cyclo[CH$_2$CH$_2$CH$_2$CH$_2$CH$_2$CH$_2$CH$_2$CH$_2$]_ads → cyclo[CH$_2$CH$_2$CH$_2$CH$_2$CH$_2$CH$_2$CH$_2$CH]_ads + H_ads at the rhodium (111) surface by harmonic transition-state theory on r²SCAN+rVV10//rev-vdW-DF2 (remark: the same calculation in rev-vdW-DF2 missed its lab check on barriers; the slab's lower magnetic state isn't used) => log10 of the rate constant of the forward reaction in s⁻¹ at 200 °C 7.1, log10 of the rate constant of the forward reaction in s⁻¹ at 300 °C 8.2, log10 of the rate constant of the forward reaction in s⁻¹ at 400 °C 8.9, log10 of the reverse reaction rate per site in s⁻¹ at unit coverages and 300 °C 7.2, log10 of the reactive sticking coefficient at 300 °C 0.0
splitting of chemisorbed Ir(CH$_2$CHCCH$_2$) into a iridium adatom and adsorbed CH$_2$CHCCH$_2$ on Ir(211) by harmonic transition-state theory on r²SCAN+rVV10//rev-vdW-DF2 (remark: the same calculation in rev-vdW-DF2 missed its lab check on barriers; the saddle is mainly another motion than the bond's breaking) => log10 of the rate constant of the forward reaction in s⁻¹ at 200 °C 2.3, log10 of the rate constant of the forward reaction in s⁻¹ at 300 °C 4.2, log10 of the rate constant of the forward reaction in s⁻¹ at 400 °C 5.6, log10 of the reverse reaction rate per site in s⁻¹ at unit coverages and 300 °C 4.8
bond cleavage in CH$_2$OH* yielding CHOH* + H* on ε-TaN(10-11) terminated by N atoms by harmonic transition-state theory on r²SCAN+rVV10//rev-vdW-DF2 (remark: the same calculation in rev-vdW-DF2 missed its lab check on barriers) => log10 of the rate constant of the forward reaction in s⁻¹ at 200 °C 4.6, log10 of the rate constant of the forward reaction in s⁻¹ at 300 °C 6.0, log10 of the rate constant of the forward reaction in s⁻¹ at 400 °C 7.1, log10 of the reverse reaction rate per site in s⁻¹ at unit coverages and 300 °C 0.3
reaction Ru(C2H5)Cp(CO)2* → Ru(cyclo[CCHCHCHCH])(C2H5)(CO)2* + H* on Ru(0001) precovered with 5.0 O per nm², in-plane cell area 1.59 nm² by harmonic transition-state theory on optB88-vdW//rev-vdW-DF2 (remark: the same calculation in rev-vdW-DF2 missed its lab check on clean surfaces' barriers; may be too fast, as any rise to the separated fragments isn't counted) => log10 of the rate constant of the forward reaction in s⁻¹ at 200 °C 7.1, log10 of the rate constant of the forward reaction in s⁻¹ at 300 °C 8.0, log10 of the rate constant of the forward reaction in s⁻¹ at 400 °C 8.6, log10 of the probability of reaction per impinging gas molecule at 300 °C, provided the layer does not block it 0.0
reaction Rh(Me-amd)* + H* → Rh* + HMe-amd* on Si-terminated MnP-type RhSi(011) (axes b < a < c), HMe-amd: N,N'-dimethylacetamidine, Me-amd: N,N'-dimethylacetamidinate by harmonic transition-state theory on RPBE//rev-vdW-DF2 (remark: the saddle is only one stage's, and another may be higher; DFT didn't follow the whole path) => log10 of the forward rate constant in s⁻¹ at 200 °C, per site at unit coverages 3.9, log10 of the forward rate constant in s⁻¹ at 300 °C, per site at unit coverages 5.5, log10 of the forward rate constant in s⁻¹ at 400 °C, per site at unit coverages 6.6, log10 of the reverse reaction rate per site in s⁻¹ at unit coverages and 300 °C 7.6
CH$_3$CHCH$_2$* → CH$_3$CHCH* + H* on the Si-terminated (10-11) surface of hexagonal MoSi$_2$ by harmonic transition-state theory on RPBE//rev-vdW-DF2 => log10 of the rate constant of the forward reaction in s⁻¹ at 200 °C 3.5, log10 of the rate constant of the forward reaction in s⁻¹ at 300 °C 5.1, log10 of the rate constant of the forward reaction in s⁻¹ at 400 °C 6.2, log10 of the reverse reaction rate per site in s⁻¹ at unit coverages and 300 °C 7.5, log10 of the reactive sticking coefficient at 300 °C -7.2
*Al(CH$_3$)$_3$Cl + *RuCl(CO)$_3$ → *Ru(CH$_3$)Cl(CO)$_3$ + *Al(CH$_3$)$_2$Cl on Al-terminated RuAl(100) by harmonic transition-state theory on RPBE//rev-vdW-DF2 (remark: an adsorbate has partly split) => log10 of the forward rate constant in s⁻¹ at 200 °C, per site at unit coverages 0.1, log10 of the forward rate constant in s⁻¹ at 300 °C, per site at unit coverages 2.4, log10 of the forward rate constant in s⁻¹ at 400 °C, per site at unit coverages 4.1
the reaction Ti(CH3)Cl2* → TiCl2* + CH3* on Al-terminated γ-TiAl(110) by harmonic transition-state theory on rev-vdW-DF2 (remark: this method missed its lab check on barriers; the saddle has no imaginary mode on a rigid slab; the saddle is mainly another motion than the bond's breaking) => log10 of the rate constant of the forward reaction in s⁻¹ at 200 °C 6.0, log10 of the rate constant of the forward reaction in s⁻¹ at 300 °C 7.2, log10 of the rate constant of the forward reaction in s⁻¹ at 400 °C 8.1, log10 of the reverse reaction rate per site in s⁻¹ at unit coverages and 300 °C 8.3